tetragonal In<sub>2</sub>GaAl<sub>3</sub>P<sub>6</sub> (P-4m2), -3% equibiaxial strain in (110), other strain components zero | HSE06@PBE | calculated smallest direct gap 2.156 eV
monoclinic CdZn<sub>2</sub>O<sub>3</sub> (Cm) | DFT-r2SCAN (remark: doubtful: it includes the strain energy of another functional's geometry) | formation energy -1.45 eV/atom